PBEsol predicts that AuRaSeF in P4/nmm, tetragonal (biaxially strained by -1.5% in the (110) plane) has a lowest optical phonon at the zone centre (negative if imaginary) of -58.68 cm⁻¹. PBEsol predicts that NbSiP in P4/nmm, tetragonal (+1.5% shear, axes [001] and [110]) has a lowest optical phonon at the zone centre (negative if imaginary) of 114.2 cm⁻¹.